gas-phase NiCl(OH) fragmenting into Ni(OH) and atomic chlorine by PBE0-D3(BJ)//ωB97X-D3(BJ) (remark: not checked against measurements) -> bond cleavage energy at 0 K 4.26 eV
reaction Ru(dmbd)(CO)3* → Ru(CO)3* + dmbd* on Ru(0001) precovered with 0.6 dmbd per nm², 1.59 nm² cell, dmbd: 2,3-dimethylbutadiene by optB88-vdW//rev-vdW-DF2 (remark: the same calculation in rev-vdW-DF2 missed its lab check on clean surfaces' barriers; a ligand is bound by another atom than usual; DFT didn't follow the whole path) -> intrinsic activation energy of the surface step, from the adsorbed reactant 1.35 eV
cyclo[CCHCHCHCH] adsorbed on Si-terminated CoSi2(111) precovered with 16.1 Si per nm², 1.12 nm² surface supercell by rev-vdW-DF2 (remark: this method missed its lab check on clean surfaces) -> reaction energy of formation from gaseous CH4 and gaseous H2 5.86 eV, change in adsorption energy relative to the clean surface (positive = weaker binding) 0.22 eV
gas-phase MoCl2Br2 fragmenting into MoCl2Br and atomic bromine by CCSD(T)//ωB97X-D3(BJ) (remark: not checked against measurements; some of this molecule's thresholds have a large triples correction) -> bond cleavage energy at 0 K 2.77 eV
Li-doped wurtzite Zn0.67Mg0.33O with 8.33% cation substitution and compensating O vacancies on 4.17% of O sites, zero external stress, random alloy modelled by one Zn28Mg16Li4O46 SQS by HSE06 hybrid DFT (remark: not checked against measurements) -> open-circuit LA velocity along c, v_L^D 6.65 km/s
W(110) (clean surface), reaction MoO2Cl2 → MoO2Cl2* (between the inhibitors) at a full inhibitor layer of pyridine (bound by pyridine → C5H4N* + ½ H2; 4.7 per nm²), less one molecule per cell,, cell footprint 1.48 nm², gas pressure set to 10 Pa by transition-state theory on r2SCAN+rVV10 (remark: not checked against measurements; from a constrained structure, not a true saddle; the inhibitors move aside, over an unknown barrier; the top may be a constrained point on the way into the layer; with estimated vibrations) -> log10 of the frequency factor for reaction of the adsorbed molecule in s⁻¹ at 400 °C 13.6, log10 of the rate constant from the adsorbed state in s⁻¹ at 400 °C 2.8
Al on Ru's site in amorphous Ru72B28, mean over sites by RPBE on r2SCAN geometries (remark: not checked against measurements; a learned potential made the glass; some hops differ from the host atom's; sites were chosen for an easy hop of the host's atom) -> binding energy to a neighboring Ru vacancy (positive = attractive) 0.06 eV
ZnMe2 adsorbed on α-cristobalite SiO2(101) with 4.9 single silanols per nm², 0.61 intact molecules per nm² by ωB97M-V//r2SCAN+rVV10 (remark: the same calculation in r2SCAN+rVV10 missed its lab check) -> electronic adsorption energy ΔE_ads, exothermic negative -0.54 eV
gas-phase dissociative ionization e⁻ + TiCl3(OMe) → TiCl3⁺ + OCH3 + 2 e⁻ by r2SCAN-D4//ωB97X-D3(BJ) (remark: not checked against measurements) -> 0 K thermochemical threshold energy 12.83 eV
asymmetric Σ3 [1-10] tilt grain boundary with (55-1)/(117) boundary planes in fcc Au by r2SCAN meta-GGA (remark: this method missed its lab check) -> grain-boundary energy γ_GB 0.226 J/m^2, interfacial excess volume per unit area 0.20 angstrom
planar-constrained hexagonal h-Al0.67Sc0.33N with 8.33% of the cations replaced by B, ε_xx = ε_yy = +3% referred to the wurtzite phase's (0001) plane, one SQS realization, Al28Sc16B4N48 by r2SCAN meta-GGA (remark: not checked against measurements) -> film energy relative to the wurtzite-type film 125.0 meV per formula unit
amorphous InGaZnO4 (cooled at 270 K/ps), In atom (with a share of the trapped electrons; neighbours O at 2.08, 2.10 and 2.23 Å; nearest metal Zn at 2.66 Å; 1.57 Å from the defect) at an O vacancy holding one H (charge -1; as H on metal; the missing O was bonded to 1 In and 3 Zn; nearest metals In at 1.6 Å, In at 1.8 Å, Zn at 2.0 Å, Zn at 3.6 Å and In at 3.9 Å) by r2SCAN meta-GGA (remark: a learned potential made the glass; metals trap two of the electrons, and in HSE06 such forms are almost never as stable as charge +1; includes a lasting rearrangement of the glass) -> change in atomic-sphere s occupancy Δn_s (same atom, with the defect minus without) 0.17
the gas-phase oxidative addition Ru(CO)3 + CH3CH2I → Ru(C2H5)I(CO)3 by transition-state theory with Eckart tunneling on PW6B95-D3(BJ)//ωB97X-D3(BJ) (remark: the same calculation in ωB97M-V missed its lab check on rates; a lower saddle may exist; part of the path wasn't followed, so the barrier may be higher; overstated, as the saddle lies below the reactants; may be far slower at low pressure; backside and radical paths weren't searched) -> log₁₀ of the rate coefficient in cm³ molecule⁻¹ s⁻¹ at 100 °C in the high-pressure limit -9.6, log₁₀ of the rate coefficient in cm³ molecule⁻¹ s⁻¹ at 200 °C in the high-pressure limit -9.7, log₁₀ of the rate coefficient in cm³ molecule⁻¹ s⁻¹ at 300 °C in the high-pressure limit -10.2, log₁₀ of the rate coefficient in cm³ molecule⁻¹ s⁻¹ at 400 °C in the high-pressure limit -10.9
gas-phase reaction [B(OH)3]2 → 2 B(OH)3 by r2SCAN-D4//PBE0-D3(BJ) (remark: not checked against measurements; the dimer is a loose pair) -> dissociation enthalpy at 298 K 42.1 kJ/mol
hydrogenated amorphous carbon (a-C:H) with 36% H (modelled as C96H54), one CO molecule, at one cell's bottleneck, in a ring of 21 C atoms, centred 1.32 Å from the nearest atom of the undisturbed glass, closest contact O to H 2.03 Å by r2SCAN+rVV10 (remark: not checked against measurements; the glass is a bond-switching model; for the intact gas, which may also react with the glass) -> permeation barrier (highest point on the lowest-barrier path through the glass, relative to the free gas) 1.17 eV, migration energy E_m (deepest site to the peak of the lowest-barrier path across the glass) 1.57 eV, zero-point contribution to the permeation barrier 0.05 eV
hexagonal GaN, Zn dopant on a Ga site, overall spin moment 1 μB when the defect charge is 0, 0 μB when it is -1 by HISS -> offset ΔQ of the potential energy curve minima for charge states 0 and -1 2.46 amu^½ Å, maximum atomic displacement between charge states 0 and -1 0.23 angstrom
fragmentation of an isolated RuF(CO)3 molecule into RuF(CO)2⁻ and CO upon electron attachment by ωB97M-V//ωB97X-D3(BJ) (remark: not checked against measurements; unsure, as CCSD(T) disagrees) -> 0 K thermochemical threshold energy -1.32 eV
adsorbed H2O on amorphous HfO2 at an OH coverage of 6.7 groups per nm², 0.84 intact molecules per nm² by RPBE-D3//r2SCAN+rVV10 (remark: not checked against measurements; one small patch, and a learned potential made the glass) -> electronic adsorption energy ΔE_ads, exothermic negative -0.66 eV
the gas-phase ion-pair formation e⁻ + AlH2(nPr) → AlH2⁻ + nPr⁺ (rearranged) + e⁻ by r2SCAN-D4//ωB97X-D3(BJ) (remark: not checked against measurements) -> 0 K thermochemical threshold energy 9.29 eV
thermal ALD of Rh on Rh(111) from Rh(acac)(CO)2, then chd, doses: 10 Pa for 2 s then 100 Pa for 10 s, with 5 s purges, acac: acetylacetonate, chd: 1,3-cyclohexadiene by a mean-field microkinetic model on rev-vdW-DF2 (worse than guessing on published processes) (remark: this model missed its lab check; the model has no sink for the precursor's carbon, so any that stays limits growth; no growth of Rh, with solid C favoured; that may be false, as this functional puts deposition too far uphill; a gap in growth may be false, as a full layer can jam in the model) -> net number of Rh atoms deposited per unit area per cycle at 300 °C 0.00 atoms/nm², net number of Rh atoms deposited per unit area per cycle at 400 °C 0.00 atoms/nm²
gas-phase ion-pair formation e⁻ + W(CO)5(CNMe) → W(CO)5⁺ + CNMe⁻ (as loosely held pieces) + e⁻, CNMe: methyl isocyanide by PBE0-D3(BJ)//ωB97X-D3(BJ) (remark: not checked against measurements) -> 0 K thermochemical threshold energy 10.94 eV
the gas-phase reaction ZnI2 + H2O → ZnI(OH) + HI by transition-state theory on ωB97M-V (remark: not checked against measurements; the saddle lies below the separated products; the barrier from the reactants' complex may be much higher) -> log10 k_eff (s⁻¹) per molecule at 100 Pa co-reactant pressure and 200 °C -5.9, log10 k_eff (s⁻¹) per molecule at 100 Pa co-reactant pressure and 300 °C -4.1, log10 k_eff (s⁻¹) per molecule at 100 Pa co-reactant pressure and 400 °C -2.8
YAG (Y3Al5O12) (Ia-3d), interstitial Ta by DD-RSH-CAM (remark: a lower state may be missing; this method missed its lab check) -> most positive stable charge 5 e, lowest stable defect charge state -1 e
hydroxylated hexagonal La2O3(0001), with 10.0 OH per nm², surface O atom (bonded to 2 La, and to Hf of the adsorbate; 0.2 Å below the adsorbate-free surface's top heavy atom; one of 2 alike) beside the adsorbed product of the step O-H* + O-Hf(NMe2)3* → (O)2Hf(NMe2)2* + HNMe2 (earlier: Hf(NMe2)4 binds at O-H and loses NMe2 as HNMe2), coverage 0.83 per nm² by PBEsol ΔSCF on r2SCAN+rVV10 geometries (remark: its lab check passed, but had no case like this; one of several forms of this termination; the surface is metastable, as it has a lower form; the product may have lower forms; a little less sure, as it converged slowly) -> O 1s XPS peak position on a binding-energy scale zeroed at the adsorbate-free surface's vacuum level and calibrated with one measured line 532.69 eV